DFT results

* Ga<sub>2</sub>LaH<sub>2</sub> (space group P-3m1, trigonal): r²SCAN G-modulus 66 GPa, modulus of elasticity 153 GPa
* SrAg4Cd (space group Cmmm): r²SCAN v<sub>F</sub> (rms) 9.24 10⁵ m/s, a-axis plasma frequency 5.06 eV, ħω_p,b 5.61 eV, plasma frequency for light polarized along c 7.61 eV